Calculated properties

## AlN(0001), with three F for every four top Al atoms, surface Al atom (bonded to 3 N, and to C of the adsorbate; 1.7 Å below the adsorbate-free surface's top heavy atom) beside intact adsorbed AlMe2Cl, coverage 1.00 per nm²
r2SCAN+rVV10 results
remark: the slab has an unscreened polarization field; at best metastable, as a reacted form is lower; a bond of the surface opens
shortest bond length Al-N: 1.88 Å
longest bond length Al-N: 1.92 Å
bond length Al-C (to the adsorbate): 2.10 Å

## low-cristobalite SiO2(101) (single-silanol coverage: 4.9 nm⁻²), band of the umbrella of CH3 bonded to Si (3 modes per cell) at the reacting site before the step O-SiMe3* + ZrCp(NMe2)3 → O-Zr(C5H5)(NMe2)2* + SiMe3(NMe2) (earlier: SiMe3(NMe2) binds at O-H and loses NMe2 as HNMe2), 1.6 nm² supercell
GGA-PBEsol results
remark: not checked against measurements; rough, from few k-points
infrared intensity (per cell, summed over both in-plane directions): 97 km/mol

## short-circuited TaC(111)/Hf0.5Zr0.5O2(001)/TaC(111) capacitor with a polar Pca2_1 film and Ta-terminated electrodes, 8 cation monolayers, chemically ordered, rocksalt TaC epitaxially strained to the ferroelectric, atomically sharp interfaces, monodomain, P referenced to the Fm-3m fluorite phase
spin-polarized r2SCAN+rVV10 on geometries relaxed without spin results
remark: the same calculation in r2SCAN+rVV10 missed its lab check; includes any change in the interface's bonding
change in the electron barrier on polarization switching (pointing away from the electrode minus toward it): -0.78 eV

## Ge, S–Sn complex (S_Ge–Sn_Ge), M_tot = 0 μ_B at q = +2, M_tot = 1 μ_B at q = +1
r²SCAN results
remark: depends on the cell's size; such values missed their lab check
emission width at 0 K (electron capture at charge +2): 0.04 eV

## HBr-mediated Ga–Sb bond scission in the GaSb model cluster GaCl2(H2O)-SbH2 in water, with 3 extra waters treated explicitly, 1 mol L⁻¹ preassembled etchant, metal first coordinates the incoming group
ωB97M-V/C-PCM//B3LYP-D4 results
remark: this method missed its lab check; in ωB97M-V/SMD it lies below a neighboring minimum, so is no barrier from that side; the vibrations don't confirm a saddle; includes the metal's uptake of water; the metal may hold too few waters
Gibbs energy of the third transition state relative to the separated reactants (Ga-Sb breaks, 25 °C): 30.9 kJ/mol

## InP, Cd–P complex (Cd_In–P_In), charge +1, Cs symmetry, local vibrational mode: the 3rd highest of 9 found about its light atoms
HSE06 at r2SCAN's lattice results
remark: further local modes may be missing
harmonic wavenumber (64-site cell, one k-point): 391 cm-1

## step Rh(acac)(CO)2* → Rh(CH3C(O)CHC(CH2)O)(CO)2* + H* on the (211) surface of rhodium precovered with 4.5 Si atoms per square nanometre, 1.78 nm² cell, acac: acetylacetonate
r2SCAN+rVV10//rev-vdW-DF2 results
remark: the same calculation in rev-vdW-DF2 missed its lab check on clean surfaces' barriers; the slab's lower magnetic state isn't used
activation barrier from the adsorbed reactant: 0.63 eV
energy of the transition state relative to the gas-phase reactant: -3.70 eV
energy of the transition state less that on the clean surface, both relative to the gas: 0.60 eV

## aqueous [Cu(C5H8NO2)(H2O)4]⁺, octahedral, doublet, ligand bound by 1 amine N and 1 carboxyl O; ligand, in any protonation state: L-prolinate
B3LYP-D4/C-PCM with no outer waters results
highest harmonic wavenumber: 3848 cm-1

## CH3(ads) on (Al,Ni)-terminated NiAl(110) with PF3(ads) already present at 3.2 nm⁻², 0.94 nm² surface supercell
rev-vdW-DF2 results
shortest bond from adsorbate C to surface Al: 2.19 Å
shortest bond from adsorbate C to surface Ni: 2.24 Å
C-H bond length within the adsorbate: 1.11 Å

## 2H-MoS2 (P63/mmc) with Ta on 3.12% of the Mo sites (5.8×10²⁰ cm⁻³), bulk layered crystal, periodic array of neutral dopants, at the undoped r2SCAN+rVV10 lattice, no spin-orbit coupling
TASK on r2SCAN+rVV10 geometries results
remark: not checked against measurements
band velocity relative to the undoped band's (corrected for the array's band folding, at the Fermi surface): 0.98
spectral weight kept by the unfolded band (at the Fermi surface): 83 %
share of the band on Ta (at the Fermi surface): 4.3 %
share of the band on the replaced atom before doping (at the Fermi surface): 2.1 %

## H interstitial transport along the (011) twin in C54-structured TiSi2, lattice parameters labelled so that a < b < c
r²SCAN results
remark: not checked against measurements
segregation energy from the same defect in bulk TiSi2 (negative if bound): -0.45 eV

## h-BN, N–O complex (N_B–O_N), at the measured lattice, charge 0, spin 1/2, about Cs symmetry, nucleus: B with 3 N at 1.44 to 1.45 Å, 3.12 Å from the atom with the most spin, mean of 2 alike
DD-PBE0 on HSE06 geometries results
isotropic ¹¹B hyperfine coupling a: -0.08 MHz
axial ¹¹B hyperfine coupling b (A∥ = a + 2b): 0.70 MHz
quadrupole coupling eQVzz/h of ¹¹B: 3.74 MHz
net spin on the atom (in its Voronoi cell): 0.000 electrons

## the reaction Al(CH3)ClI* → AlClI* + CH3* on Al-terminated D023-ZrAl3(110)
rev-vdW-DF2 results
remark: this method puts whole depositions too far uphill
reaction energy (each species adsorbed separately): 0.20 eV

## F-terminated m-HfO2(-111) (18.3 F nm⁻²), surface F atom (bonded to Hf; 0.5 Å below the adsorbate-free surface's top heavy atom) beside intact adsorbed H2O, adsorbate coverage of 0.76 per nm²
PBEsol ΔSCF on r2SCAN+rVV10 geometries results
remark: its lab check passed, but had no case like this; the surface is metastable, as it has a lower form; a bond of the surface opens
core-level F 1s binding energy (from the vacuum level of the adsorbate-free surface, calibrated to one measured line): 691.11 eV

## bare Al(111), reaction OH* → O* + H* (ligand's decomposition on a metal; following H2O → OH* + H), 1.10 nm² cell
RPBE//r2SCAN+rVV10 results
remark: not checked against measurements
activation barrier: 0.91 eV
reverse barrier: 1.28 eV

## 4H-SiC, Mg–Mg complex (Mg_Si–Mg_Si), 4H polytype, charge -1, spin 3/2, on the hexagonal site of Si and the quasi-cubic site of Si, about C1 symmetry, nucleus: C with 3 Si at 1.85 to 1.86 Å and 1 Mg at 2.15 Å, 3.49 Å from the atom with the most spin
DD-PBE0 on HSE06 geometries results
isotropic ¹³C hyperfine coupling a: 11.8 MHz
axial ¹³C hyperfine coupling b (A∥ = a + 2b): 14.2 MHz
net spin on the atom (in its Voronoi cell): 0.445 electrons

## all-amorphous HfO2-on-Al2O3 stack, Hf atom (bonded to 6 O at 2.00 to 2.23 Å; 2.7 Å from the defect's centre; 3.3 Å into the amorphous HfO2 from the interface) at an O vacancy (charge +2; 5.1 Å into the amorphous HfO2 from the interface) in a stack
r2SCAN ΔSCF on HSE06 geometries results
remark: atoms' shifts narrowly missed their lab check; one small model of the interface; includes a wider rearrangement of the stack; the frozen core made Hf's shifts 21% too large in test molecules
core-level Hf 4f binding-energy shift (relative to the mean line inside the amorphous HfO2 without the defect): 0.55 eV

## bare Mo(110) substrate, ordered monolayer of C6H6O (R-OH → RO* + ½ H2, R = phenyl)
r2SCAN+rVV10 on rev-vdW-DF2 geometries results
remark: not checked against measurements; a small difference, which magnifies errors; at one density or more, a ring has leant over, and binds through its carbons
reaction energy per added molecule (on going from 3.58 to 4.09 per nm², negative if favourable): -3.2 eV
reaction energy per added molecule (on going from 4.09 to 4.77 per nm², negative if favourable): -1.1 eV

## amorphous In-Ga-Zn oxide (In:Ga:Zn = 2:1:1), In atom (bonded to 5 O; 3.92 Å from the defect) at an O vacancy holding one H (charge +1; as H on metal; the missing O was bonded to 1 In and 2 Ga; nearest metals Ga at 1.7 Å, Ga at 2.2 Å, In at 2.3 Å, In at 3.0 Å and Zn at 3.4 Å)
LAK on r2SCAN geometries results
remark: such values missed their lab check, which had only other elements; a learned potential made the glass
quadrupole coupling C_Q of ¹¹⁵In: -81 MHz

## clean InAs(110) surface, reaction PH2C(CH3)3(g) → PHC(CH3)3* + H* (dissociative adsorption; PHC(CH3)3 goes to the In atom and H to the As atom) at two bonded surface atoms (bare In and bare As), surface cell area 1.57 nm²
r2SCAN+rVV10 results
length of the new P-In bond in the product: 2.54 Å
length of the new H-As bond in the product: 1.51 Å

## adsorbate-free Ir(111), surface Ir atom (bonded to 9 Ir, and to O of the adsorbate; 0.1 Å above the adsorbate-free surface's top heavy atom; one of 3 alike) beside intact adsorbed Ti(OiPr)4, adsorbate coverage of 0.63 per nm²
r2SCAN+rVV10 results
shortest bond length Ir-Ir: 2.69 Å
longest bond length Ir-Ir: 2.81 Å
bond length Ir-O (to the adsorbate): 2.18 Å

## α-Ga2O3, substitutional Ir impurity at the Ga site
r2SCAN with HSE06 band edges results
remark: such peaks were too low in GaN
emission peak if radiative (hole capture at charge 0): 1.72 eV

## 2H-MoSe2 (No. 194), substitutional Ca impurity at the Mo site
DD-RSH-CAM results
remark: a charge may not be stable; a further charge may be stable
lowest stable charge: -2 e

## hydroxylated alpha-Al2O3 (0001) carrying 15.3 × 10¹⁴ bridging OH/cm², band of the bend of OH bonded to two Al (mixed with the bend of OH bonded to two Al and Ti; the 3rd highest in wavenumber of 3 such; 2 modes per cell) at the reacting site after the step O-SiMe3* + TiCl4 → O-TiCl3* + SiMe3Cl (earlier: SiMe3(NMe2) binds at O-H and loses NMe2 as HNMe2), 1.4 nm² supercell
r2SCAN+rVV10 results
remark: such values missed their lab check in r2SCAN+rVV10; the product may have lower forms; less sure, as it couples to atoms that were held
harmonic wavenumber (intensity-weighted mean): 823 cm-1
harmonic wavenumber with D in place of H: 650 cm-1

## gas-phase dissociation LaH(OiPr)2 → La(OiPr)2 + H
r2SCAN-D4//ωB97X-D3(BJ) results
remark: not checked against measurements
bond dissociation energy at 0 K: 2.66 eV

## (0001)-oriented GaN whose top Ga sites are 75% NH2-covered and otherwise NH3-covered, etch step *Ga + *NH2 + HCl(g) + H2O(g) → *Ga-Cl + H2O(g) + NH3(g) (HCl turning NH2 into NH3, with H2O as the proton's relay), surface unit cell of 1.05 nm²
ωB97M-V//r2SCAN+rVV10 results
remark: not checked against measurements; the polar slab has an unscreened field; the saddle may be that of another motion
activation barrier (from an intermediate): 1.18 eV
transition-state energy (relative to the separated reactants): -0.16 eV
reverse barrier (from the adsorbed products): 1.66 eV

## amorphous multicomponent oxide with In, Ga and Zn cations in a mole ratio of 3:1:1, O atom (bonded to 3 In and 1 Zn at 1.97 to 2.34 Å), quenched structure 6, no defects
r²SCAN results
remark: such values missed their lab check; a learned potential made the glass
quadrupole coupling C_Q of ¹⁷O: -1.39 MHz
field-gradient asymmetry η: 0.79

## P-substituted GaSb (F-43m, 3.12% P occupancy on the Sb site, 5.5×10²⁰ cm⁻³), r2SCAN+rVV10-optimized lattice of the undoped material, ordered uncharged dopants
r²SCAN results
mean linear lattice strain if the cell were freed: -0.343 %
linear lattice strain per dopant density: -6.24 Å³

## ordered Hf0.5Zr0.5O2 (No. 7), Al–C complex (Al_Hf–C_O), polar orthorhombic phase, Hf and Zr in alternate (001) planes, charge 0, spin 1/2, on the O site with 2 Hf and 1 Zr at a mean 2.11 Å, about C1 symmetry, nucleus: Zr with 7 O at 2.09 to 2.26 Å, 3.15 Å from the atom with the most spin
DD-PBE0 on HSE06 geometries results
remark: the isotropic part is numerically unsure by about 3 MHz; the isotropic part lacks core polarization
isotropic ⁹¹Zr hyperfine coupling a: -13.4 MHz

## Ni3Si (No. 221), vacancy-mediated Al diffusion, occupying the Ni lattice site, associated with a missing Ni atom
r²SCAN results
remark: not checked against measurements; an upper bound; activation energies built on it missed their lab check
migration barrier (in all three dimensions): 1.12 eV
top of the highest hop in which the guest moves (above the lowest guest-vacancy pair): 0.86 eV

## wurtzite Al0.75Sc0.25N doped with Si (6.25% of cation sites), charge-compensated by cation vacancies (2.08% of cation sites), (0001)-oriented film at +1% epitaxial strain, biaxial, one Al32Sc12Si3N48 special quasirandom structure, uniform switching through the hexagonal layered (h-BN-type) phase
r2SCAN+rVV10 results
mean travel of the anions relative to the cations: 1.025 Å
effective charge of an anion over its travel: -3.04 e

## TaSi2 (No. 180), hydrogen trapped by the silicon vacancy
PBEsol on rescaled r2SCAN geometries results
remark: not checked against measurements
log10 of the vacancies per host atom needed to trap half of the H (100 °C): -14.1
log10 of the vacancies per host atom needed to trap half of the H (400 °C): -8.1
log10 of the vacancies per host atom needed to trap half of the H (800 °C): -5.4